Computed values

Crystal  System  Functional  Remark  Result
3C-SiC (F-43m) with In on 0.926% of the Si sites (4.5×10²⁰ cm⁻³)  periodic array of neutral dopants, at the undoped r2SCAN lattice, no spin-orbit coupling  LAK on r2SCAN geometries  not checked against measurements; its carriers are neither clearly free nor bound  supercell magnetic moment per dopant atom 0.76 μ_B; spin moment on the atoms adjacent to In 0.17 μ_B
α-Ga$_2$O$_3$ (R-3c) with 1.56 % of the Ga atoms substituted by Ti, i.e. 6.5×10²⁰ Ti per cm³  periodic array of neutral dopants, at the undoped r2SCAN lattice, site symmetry 1, no spin-orbit coupling  r2SCAN  not checked against measurements; another form is close in energy, and other methods may prefer it; dopant states pin the Fermi level, so the carrier count is an estimate  supercell magnetic moment per dopant atom 1 μ_B; Ti magnetic moment 0.87 μ_B; spin moment on the atoms adjacent to Ti -0.01 μ_B
rutile GeO2 (P42/mnm) with Nb on 4.17% of the Ge sites (1.5×10²¹ cm⁻³)  periodic array of neutral dopants, at the undoped r2SCAN lattice, no spin-orbit coupling  LAK on r2SCAN geometries  not checked against measurements  supercell magnetic moment per dopant atom 1 μ_B; Nb magnetic moment 0.78 μ_B; spin moment on the atoms adjacent to Nb -0.05 μ_B